Compound  Space group  Functional  Remark  Result
hexagonal SmCuSi  P63/mmc, no. 194  r²SCAN  -  reflectivity at 450 nm 29 %; reflectivity at 550 nm 36 %; reflectivity at 633 nm 56 %; reflectivity at 650 nm 57 %
Sc6SiSe2S3  C2/m  r²SCAN  -  σ_abs/V for a small spherical nanoparticle in water at λ = 400–700 nm 20 μm²/μm³; σ_abs/V for a small spherical nanoparticle in water at λ = 700–1350 nm 19 μm²/μm³
tetragonal RbNa2PO4  I-42m, no. 121  r²SCAN  -  unsigned quadrupole coupling constant (QCC) of Na 4.11 MHz; highest nuclear quadrupole resonance frequency of sodium 2.05 MHz; zz component of the P electric-field-gradient tensor in its principal axis system -0.046 ×10²¹ V/m²; η of the EFG at P 0.00; zz component of the O electric-field-gradient tensor in its principal axis system 8.24 ×10²¹ V/m²; η of the EFG at O 0.05
rhombohedral Cs2TlIn3F12  R-3m, no. 166  r²SCAN  -  m_e* 1.50 mₑ
tetragonal La8Zn  I4/mmm, no. 139  r²SCAN  elastically unstable  C11 45.5 GPa; C12 19.3 GPa; C13 17.0 GPa; C33 38.6 GPa; C44 18.8 GPa; C66 -4.3 GPa
monoclinic Ca5GeBr12  C2/m, no. 12  r2SCAN+rVV10 shifted to the HSE06 gap  -  static refractive index n(0) 1.88; ε_∞ 3.55; 589 nm refractive index 1.94; optical birefringence (λ → ∞) 0.049; double refraction for 589 nm light 0.055; Abbe number 23
Sc5Pd4Ge6  Immm  r²SCAN  -  formation energy from the elements -0.92 eV per atom
orthorhombic LaRhGa4  Pmma, no. 51  r²SCAN  -  σ_abs/V for a small spherical nanoparticle in water at λ = 400–700 nm 12 μm²/μm³; σ_abs/V for a small spherical nanoparticle in water at λ = 700–1350 nm 2.8 μm²/μm³
monoclinic WRhIr  P21/m, no. 11  r²SCAN  -  mean Bader charge on tungsten atoms 0.98 e; mean Bader charge on rhodium atoms -0.34 e; mean Bader charge on iridium atoms -0.64 e
orthorhombic Ti4PtN2  Cmcm, no. 63  r²SCAN  -  atomic volume 12.5 Å³ per atom
monoclinic SrBr2·2H2O  C2/m, no. 12  r2SCAN+rVV10 shifted to the HSE06 gap  -  refractive index along the b axis at 589 nm 1.60; refractive index at 589 nm in a direction 39° from the a axis 1.61; index of refraction at 589 nm for light polarized 47° from the c-axis 1.69
orthorhombic TiW  Amm2, no. 38  r²SCAN  -  imaginary part of the interband dielectric function at 0.5 eV 129; imaginary part of the interband dielectric function at 0.75 eV 85; imaginary part of the interband dielectric function at 1 eV 49; imaginary part of the interband dielectric function at 1.25 eV 32; imaginary part of the interband dielectric function at 1.5 eV 23; imaginary part of the interband dielectric function at 2 eV 18
NiRuRhIr  R3m  r²SCAN  -  Fermi-level density of states 1.20 per eV per atom
monoclinic La3Pd8Ga3  C2/m, no. 12  r²SCAN  -  La-5d N(E_F) per eV per La atom 0.52; La-4f N(E_F) per eV per La atom 0.065; Pd-4d N(E_F) per eV per Pd atom 0.16; Ga-4s N(E_F) per eV per Ga atom 0.063; Ga-4p N(E_F) per eV per Ga atom 0.45
rhombohedral Ba2GdSbO6  R-3, no. 148  r²SCAN  -  volume magnetization μ_0M 0.53 T
C14H18  P21/c  r2SCAN+rVV10  -  elastic shear modulus 6.1 GPa; Young's modulus 15.6 GPa; Poisson coefficient 0.28; calculated density 1.21 g/cc; K 11.6 GPa; A^U 3.7